Simulation summary

Calculations on F substituting for O (next to 1 Zn) in Sr2CoZnO2Se2 [Cm] (1 in 8) with r2SCAN+rVV10 (remark: doubtful) yield a total spin moment per cell of 0.333 Bohr magnetons and a largest local magnetic moment (spin contribution) of 2.204 Bohr magnetons.
Calculations on nickel on the platinum site (Ni(Pt)) (8-fold site) in Zn7AuPt2 [P3m1, trigonal] (1 in 6) with r2SCAN+rVV10 yield a density of electronic states g(E) within roughly 0.4 eV on either side of the Fermi level of 0.304 states/eV per atom.
Calculations on a neutral Cs vacancy (site 2 of 2) in Cs4CdNi3F12 [R-3m] (40-atom cell) with r2SCAN+rVV10 yield a total spin moment per cell of 13 Bohr magnetons and a largest local magnetic moment (spin contribution) of 1.977 Bohr magnetons.
With SG4, we obtain for delta′-Ti2N [I41/amd] a density of electronic states g(E) within roughly 0.2 eV on either side of the Fermi level of 0.422 states/eV per atom.
With r2SCAN meta-GGA, we obtain for HgMgTe2 [Pmn2_1, orthorhombic] an atomic volume of 34.6 A^3/atom.
Calculations on Sn2Co2AgNi3 [Pm, monoclinic] with HSE06 hybrid DFT yield a theoretical bandgap energy of 0.00 eV.
Calculations on a 2D sheet of Bi2NiF8 [C2/m, monoclinic] (2 layers) with rVV10 (remark: not the ground state; doubtful: this method may have relaxed the cell to another structure than the given one) yield a VBM depth below vacuum of 7.51 eV.
Calculations on a slab cut parallel to the (100) plane of NiPt2Co (about 9 Å thick ({110} on the underlying tetragonal axes)) with PBEsol+DMFT yield a theoretical bandgap energy of 0.00 eV.
With SevenNet-0 (machine-learned potential), we obtain for GaZnPdCa [R3m, rhombohedral] (remark: without LO-TO splitting) a highest optical phonon frequency at Γ of 199 cm⁻¹.
With r2SCAN meta-GGA, we obtain for the (001) surface of Ti5Co6Cu [Immm] (12.1 Å film) a work function Φ of 4.51 eV.
Calculations on silicon on the arsenic site (Si(As)) in Ga4P3As [Cmc2_1, orthorhombic] (1 in 4) with HSE06 hybrid DFT yield an energy of substitution of 2.04 eV.
Calculations on the PbTe3 (100) surface [P4/nmm, tetragonal] (11.2 Å film) with HSE12 yield a work function Φ of 4.46 eV.
Calculations on the AuPtCa4 (101) surface [P4/mmm, tetragonal] (12.1 Å film) with r2SCAN+D3(BJ) yield a work function Φ of 2.72 eV.
Calculations on a neutral H interstitial in NbTi2C3 [P-3m1] (24-atom cell, from the pure elements) with r2SCAN+D3(BJ) yield a formation enthalpy of 1.11 eV.
Calculations on NiCo2Ir [P-6m2, hexagonal] with HSE06 hybrid DFT yield a theoretical bandgap energy of 0.00 eV.
With HSEsol, we obtain for the Mo6Ta5Hf (001) surface [Immm, orthorhombic] (6.8 Å film) a theoretical bandgap energy of 0.00 eV.